Simulation summary

Formula  Space group  Functional  Result
ordered CdSn0.5Ge0.5As2  I-4  r2SCAN+rVV10  density 5.62 g cm⁻³; E_hull (compound itself excluded from the hull) 3 meV/atom; cohesion energy 2.96 eV atom⁻¹
Hf24InSi15  Imm2  r2SCAN  density 11.01 g cm⁻³; E_hull (compound itself excluded from the hull) 27 meV/atom; cohesion energy 6.41 eV atom⁻¹; electronic density of states at the Fermi level N(E_F) 0.63 per eV per atom
O6Ta2V  P4_2/mnm  r2SCAN+U  density 8.09 g cm⁻³; E_hull (compound itself excluded from the hull) -60 meV/atom
B4Ta3Ti  Pmm2  r2SCAN  density 11.92 g cm⁻³; E_hull (compound itself excluded from the hull) -9 meV/atom; cohesion energy 7.57 eV atom⁻¹; electronic density of states at the Fermi level N(E_F) 0.22 per eV per atom